Compound & System & Theory & Remark & Result \\
\hline
the reaction SiH2* → SiH* + H* on Mo(111) & - & rev-vdW-DF2 & - & Si-H bond length in the transition state (breaking bond) 1.82 Å; magnitude of the imaginary frequency at the transition state in the rigid-slab approximation 461 cm^-1; q_Bader(ads) at the TS -0.72 e; ZPE difference between transition state and initial state -0.04 eV \\
the reaction SiH3OC(CH3)(CHC(CH3)(O))* → SiH2OC(CH3)(CHC(CH3)(O))* + H* on Si-terminated MnP-type RhSi(011) (axes b < a < c) & - & rev-vdW-DF2 & the saddle is mainly another motion than the bond's breaking & Si-H bond length in the transition state (breaking bond) 1.54 Å; magnitude of the imaginary frequency at the transition state in the rigid-slab approximation 62 cm^-1; q_Bader(ads) at the TS -1.33 e; ZPE difference between transition state and initial state -0.01 eV \\
surface reaction Si₃H₈* + Br* → SiH₃SiH₂SiH₂* + HBr* on the Si-terminated (112) surface of tetragonal WSi₂ & - & rev-vdW-DF2 & - & Si-H bond length in the transition state (breaking bond) 1.80 Å; d(H–Br) at the transition state for the incipient bond 1.86 Å; magnitude of the imaginary frequency at the transition state in the rigid-slab approximation 629 cm^-1; q_Bader(ads) at the TS -0.37 e; ZPE difference between transition state and initial state -0.10 eV \\
the reaction Si3H8* → SiH3SiH2SiH2* + H* on Si-terminated PtSi(011) (axes b < a < c) & - & rev-vdW-DF2 & - & Si-H bond length in the transition state (breaking bond) 1.73 Å; magnitude of the imaginary frequency at the transition state in the rigid-slab approximation 273 cm^-1; q_Bader(ads) at the TS -0.21 e; ZPE difference between transition state and initial state -0.04 eV \\
dissociation of adsorbed SiH₃ into adsorbed SiH₂ and H on the Ni/Si-terminated NiSi(111) surface & - & rev-vdW-DF2 & - & Si-H bond length in the transition state (breaking bond) 2.18 Å; magnitude of the imaginary frequency at the transition state in the rigid-slab approximation 684 cm^-1; q_Bader(ads) at the TS 0.05 e; ZPE difference between transition state and initial state -0.06 eV \\
SiHCl(a) → SiCl(a) + H(a) on the Si-terminated (10-12) face of NbSi₂ & - & rev-vdW-DF2 & - & Si-H bond length in the transition state (breaking bond) 1.94 Å; magnitude of the imaginary frequency at the transition state in the rigid-slab approximation 365 cm^-1; q_Bader(ads) at the TS -0.47 e; ZPE difference between transition state and initial state -0.05 eV \\
SiH₂* ⟶ SiH* + H* at the Ni-terminated (100) facet of δ-phase Ni₂Si (lattice constants b < a < c) & - & rev-vdW-DF2 & the surface itself rearranges & Si-H bond length in the transition state (breaking bond) 2.30 Å; magnitude of the imaginary frequency at the transition state in the rigid-slab approximation 375 cm^-1; q_Bader(ads) at the TS 0.05 e; ZPE difference between transition state and initial state -0.08 eV \\
dissociation of adsorbed SiHI₂ into adsorbed SiI₂ and H on the Co/Si-terminated CoSi₂(110) surface & - & rev-vdW-DF2 & - & Si-H bond length in the transition state (breaking bond) 2.14 Å; magnitude of the imaginary frequency at the transition state in the rigid-slab approximation 513 cm^-1; q_Bader(ads) at the TS -0.05 e; ZPE difference between transition state and initial state -0.06 eV \\
the reaction SiH2F2* → SiHF2* + H* on Si-terminated tetragonal MoSi2(112) & - & rev-vdW-DF2 & the barrier may be too low, as DFT didn't follow the whole path & Si-H bond length in the transition state (breaking bond) 1.70 Å; magnitude of the imaginary frequency at the transition state in the rigid-slab approximation 67 cm^-1; q_Bader(ads) at the TS -0.36 e; ZPE difference between transition state and initial state -0.04 eV \\
H-transfer step from adsorbed SiH₂F to the Rh(211) surface, SiH₂F* → SiHF* + H* & - & rev-vdW-DF2 & - & Si-H bond length in the transition state (breaking bond) 2.18 Å; magnitude of the imaginary frequency at the transition state in the rigid-slab approximation 225 cm^-1; q_Bader(ads) at the TS 0.49 e; ZPE difference between transition state and initial state -0.02 eV \\
the reaction SiHF* → SiF* + H* on W(110) & - & rev-vdW-DF2 & - & Si-H bond length in the transition state (breaking bond) 1.99 Å; magnitude of the imaginary frequency at the transition state in the rigid-slab approximation 477 cm^-1; q_Bader(ads) at the TS -0.50 e; ZPE difference between transition state and initial state -0.05 eV \\
SiH₂CH₃_ads → SiHCH₃_ads + H_ads step on the Ru/Si-terminated surface of CsCl-type RuSi(110) & - & rev-vdW-DF2 & - & Si-H bond length in the transition state (breaking bond) 3.38 Å; magnitude of the imaginary frequency at the transition state in the rigid-slab approximation 487 cm^-1; q_Bader(ads) at the TS 0.17 e; ZPE difference between transition state and initial state -0.11 eV \\
the reaction SiH(CH3)3* → Si(CH3)3* + H* on Ru(0001) precovered with 11.8 Si per nm² & 1.02 nm² cell & rev-vdW-DF2 & the surface itself rearranges; counts from the reactant's rearranged layer & Si-H bond length in the transition state (breaking bond) 1.68 Å; magnitude of the imaginary frequency at the transition state in the rigid-slab approximation 138 cm^-1; q_Bader(ads) at the TS -0.11 e; ZPE difference between transition state and initial state -0.05 eV \\
the reaction SiH2Br2* → SiHBr2* + H* on Si-terminated Mo3Si(110) & - & rev-vdW-DF2 & it probably has a faster way to split & Si-H bond length in the transition state (breaking bond) 2.24 Å; magnitude of the imaginary frequency at the transition state in the rigid-slab approximation 504 cm^-1; q_Bader(ads) at the TS -0.60 e; ZPE difference between transition state and initial state -0.06 eV \\
H-transfer step from adsorbed SiH₂F to the Ir(211) surface, SiH₂F* → SiHF* + H* & - & rev-vdW-DF2 & the saddle is mainly another motion than the bond's breaking & Si-H bond length in the transition state (breaking bond) 1.51 Å; magnitude of the imaginary frequency at the transition state in the rigid-slab approximation 177 cm^-1; q_Bader(ads) at the TS 0.27 e; ZPE difference between transition state and initial state -0.03 eV \\
H-transfer step from adsorbed SiH₂ to the Cu(111) surface, SiH₂* → SiH* + H* & - & rev-vdW-DF2 & - & Si-H bond length in the transition state (breaking bond) 2.06 Å; magnitude of the imaginary frequency at the transition state in the rigid-slab approximation 454 cm^-1; q_Bader(ads) at the TS 0.07 e; ZPE difference between transition state and initial state -0.07 eV \\